Simulation summary

ωB97M-V//r²SCAN+rVV10 with a CCSD(T) cluster correction predicts that the reaction Si-H* + SiMe3(NMe2) → Si-NMe2* + SiHMe3 (SiMe3(NMe2) = (dimethylamino)trimethylsilane) on β-Si3N4(0001) functionalized with Si-H (6.0 nm⁻²) and NH (6.0 nm⁻²) (simulation cell cross-section 1.50 nm²) (remark: r2SCAN+rVV10 missed its lab check on barriers) has a transition-state energy (relative to the separated reactants) of 1.56 eV.
optB88-vdW//r²SCAN+rVV10 gives the reaction O-H* + CoCp2 → O-Co(C5H5)* + CpH (CoCp2 = bis(cyclopentadienyl)cobalt) at a full inhibitor layer of bis(dimethylamino)dimethylsilane (bound by SiMe2(NMe2)2 + H* → SiC4H12N* + C2H7N; 0.7 per nm²) on methylated amorphous SiO2 as a model for SiOCH, with 2.8 Si–CH3 nm⁻² and 1.4 OH nm⁻² (simulation cell cross-section 1.45 nm²) (remark: not checked against measurements; from a constrained structure, not a true saddle; one patch of a glass that a learned potential made; the slab may have a lower form) a transition-state energy (relative to the separated reactants) of 0.83 eV, an activation barrier (from the adsorbed state) of 1.64 eV and a shift of the transition-state energy by the inhibitor (inhibited less uninhibited surface, each at its best site) of 0.55 eV.
rev-vdW-DF2//r²SCAN+rVV10 gives the reaction RuO4 → RuO3* + O* at a full inhibitor layer of acetylacetone (enol) (bound by Hacac → C5H7O2* + ½ H2; 2.5 per nm²), less one molecule per cell, on bare Ru(0001) (1.57 nm² cell) (remark: not checked against measurements) a transition-state energy (relative to the separated reactants) of -4.32 eV and a shift of the transition-state energy by the inhibitor (inhibited less uninhibited surface, each at its best site) of 0.21 eV.
ωB97M-V//r²SCAN+rVV10 predicts that the reaction O-[C3H9Si]* + MoO2Cl2 → O-MoOCl2(O[C3H9Si])* at a full inhibitor layer of (dimethylamino)trimethylsilane (bound by SiMe3(NMe2) + H* → SiC3H9* + C2H7N; 2.7 per nm²) on a-Al2O3 with an OH site density of 7.2 sites/nm² (simulation cell cross-section 1.11 nm²) (remark: not checked against measurements; one patch of a glass that a learned potential made; the slab has a lower form) has a transition-state energy (relative to the separated reactants) of 0.47 eV, an activation barrier (from the adsorbed state) of 1.16 eV and a reaction energy (from the separated reactants to the adsorbed products) of -1.29 eV.
r²SCAN+rVV10 predicts that the reaction [C2H5S]* + HfCp(NMe2)3 → NMe2* + [C2H5S]Hf(C5H5)(NMe2)2 (HfCp(NMe2)3 = (cyclopentadienyl)tris(dimethylamido)hafnium) at a full inhibitor layer of ethanethiol (bound by EtSH → C2H5S* + ½ H2; 6.1 per nm²) on pristine Cu(111) (simulation cell cross-section 1.48 nm²) (remark: not checked against measurements; a higher saddle may lie on the way; a surface atom is drawn up, over an unknown barrier; an inhibitor lifts off the surface, over an unknown barrier; an unconfirmed saddle) has a transition-state energy (relative to the separated reactants) of 2.15 eV and an activation barrier (from the adsorbed state) of 2.68 eV.
rev-vdW-DF2//r²SCAN+rVV10 gives the reaction [C3H7O]* + Ru(EtCp)2 → EtCp* + [C3H7O]Ru(EtCp) (Ru(EtCp)2 = bis(ethylcyclopentadienyl)ruthenium) at a full inhibitor layer of isopropanol (bound by iPrOH → C3H7O* + ½ H2; 5.0 per nm²) on bare TiN(100) (1.78 nm² cell) (remark: not checked against measurements; from a constrained structure, not a true saddle) a transition-state energy (relative to the separated reactants) of 8.54 eV.
rev-vdW-DF2 on r²SCAN+rVV10 geometries gives the reaction Si-C + H2O → Si-OH + H-C of one molecule with one Si-C bond in organosilicate glass (SiCOH) with 25% of its bridges as Si-CH2-Si (Si32C16O48H32 model) (for one 1.87 Å Si–C bond selected for low product energy, attacked Si coordinated by 2 O and 2 C, leaving C by 2 H and 2 Si, at 107°, 111° and 116° to the breaking bond) (remark: barely checked against measurements; the glass is a bond-switching model; probably about 0.2 eV too low, to judge by coupled cluster on molecules) a transition-state energy (relative to the free gas and the empty glass) of 1.79 eV and an activation barrier (from the molecule's lowest state beside the bond) of 2.28 eV.
rev-vdW-DF2//r²SCAN+rVV10 predicts that the reaction HfCp(NMe2)3 → C11H22HfN3* + H* (by C-H scission; HfCp(NMe2)3 = (cyclopentadienyl)tris(dimethylamido)hafnium) at a full inhibitor layer of 1,2,4-triazole (bound by triazole → C2H3N3*; 2.7 per nm²) on pristine W(110) (simulation cell cross-section 1.48 nm²) (remark: not checked against measurements) has a transition-state energy (relative to the separated reactants) of -0.20 eV, an activation barrier (from the adsorbed state) of 0.88 eV and a shift of the transition-state energy by the inhibitor (inhibited less uninhibited surface, each at its best site) of 2.47 eV.
r²SCAN+rVV10 predicts that the reaction [C2H3O2]* + Ru(tmm)(CO)3 → [C2H3O2]Ru(tmm)(CO)2* + CO (Ru(tmm)(CO)3 = tricarbonyl(trimethylenemethane)ruthenium) at a full inhibitor layer of acetic acid (bound by AcOH + OH* → C2H3O2* + H2O; 4.5 per nm²) on hydroxylated m-ZrO2(-111), bridging OH coverage 4.5 nm⁻² (simulation cell cross-section 1.33 nm²) (remark: not checked against measurements) has a transition-state energy (relative to the separated reactants) of 1.36 eV, an activation barrier (from the adsorbed state) of 2.11 eV, a reaction energy (from the separated reactants to the adsorbed products) of 0.99 eV and a reaction energy (from the separated reactants to the separated products) of 1.41 eV.
optB88-vdW//r²SCAN+rVV10 gives the reaction O-H* + MoO2Cl2 → O-MoO2Cl* + HCl at a full inhibitor layer of butylphosphonic acid (bound by BuPO3H2 + OH* → PC4H10O3* + H2O; 4.7 per nm²), less one molecule per cell, on amorphous Ta2O5 with 4.7 OH per nm² (1.27 nm² cell) (remark: not checked against measurements; one patch of a glass that a learned potential made; the reference layer relaxed to a lower form; the slab has a lower form) a transition-state energy (relative to the separated reactants) of 0.72 eV, an activation barrier (from the adsorbed state) of 1.97 eV, a shift of the transition-state energy by the inhibitor (inhibited less uninhibited surface, each at its best site) of 1.98 eV, a reaction energy (from the separated reactants to the adsorbed products) of -0.15 eV and a reaction energy (from the separated reactants to the separated products) of 0.11 eV.
HSE06-D3(BJ)//r²SCAN+rVV10 gives the reaction O-H* + HfCl4 → O-HfCl3* + HCl at a full inhibitor layer of 3-hexyne (bound by hexyne + H* → C6H11*; 2.5 per nm²), less one molecule per cell, on a-HfO2 with an OH site density of 6.7 sites/nm² (simulation cell cross-section 1.19 nm²) (remark: not checked against measurements; one patch of a glass that a learned potential made) a transition-state energy (relative to the separated reactants) of -1.51 eV, an activation barrier (from the adsorbed state) of 0.48 eV, a shift of the transition-state energy by the inhibitor (inhibited less uninhibited surface, each at its best site) of 0.25 eV, a reaction energy (from the separated reactants to the adsorbed products) of -2.07 eV and a reaction energy (from the separated reactants to the separated products) of -1.51 eV.
rev-vdW-DF2//r²SCAN+rVV10 gives the reaction HfCl4 → HfCl3* + Cl* at a full inhibitor layer of acetic acid (bound by AcOH → C2H3O* + O* + ½ H2; 3.9 per nm²), less one molecule per cell, on pristine Mo(110) (simulation cell cross-section 1.54 nm²) (remark: not checked against measurements; from a constrained structure, not a true saddle) a transition-state energy (relative to the separated reactants) of -2.32 eV and a shift of the transition-state energy by the inhibitor (inhibited less uninhibited surface, each at its best site) of 0.52 eV.
PBE0-D3(BJ) on r²SCAN+rVV10 geometries predicts that the reaction Si-N + NH3 → Si-NH2 + H-N of one molecule with one Si-N bond in silicon-rich amorphous SiN:H containing 13 at.% hydrogen (modeled as Si52N56H16) (at a typical 1.75 Å bond making Si–N–Si angles of 118° and 127°, target Si bonded to 4 N, leaving N to 3 Si) (remark: barely checked against measurements; the glass is a bond-switching model; probably about 0.2 eV too low, to judge by coupled cluster on molecules; the attacked bond doesn't fully break; a higher saddle may lie on the way) has a transition-state energy (relative to the free gas and the empty glass) of 2.49 eV and an activation barrier (from the molecule's lowest state beside the bond) of 3.11 eV.